DFT results

According to DFT-PBE, Li2TaNbS6 (#146) (+1% (0001) biaxial strain) (remark: doubtful) has an ε_s of 77.7. According to DFT (LDA), cubic SrTiO3 (uniaxial [111] strain of -3%) has an ε_s of 374.4. When unstrained SrTiO3 (perovskite, Pm-3m) is measured, the static permittivity is 300 (298 K). At the DFT-PBEsol level, Mg2TaSb3O12 (#35) shows an ε_s of 13.9. According to DFT-PBEsol, Ga2Al2GeO8 (#12) has an ε_s of 9.9. At the DFT-PBEsol level, 2H-ZnSe (uniaxial [0001] strain of +0.5%) (remark: doubtful) shows an ε_s of 10.1. Measurements on unstrained ZnSe (F-43m) find a static permittivity of 8.66. According to DFT-r2SCAN, low quartz (SiO2) (at a pressure of 1.5 GPa) has an ε_s of 4.5. In experiments on SiO2 (α-quartz, P3121) at ambient pressure, the static permittivity is 4.6 (single crystal). At the DFT (LDA) level, MgZnO2 (#156) shows an ε_s of 7.2. At the DFT-PBEsol level, wurtzite AlAs shows an ε_s of 11.5. Experiment gives AlAs (zincblende, F-43m) a static permittivity of 10.06.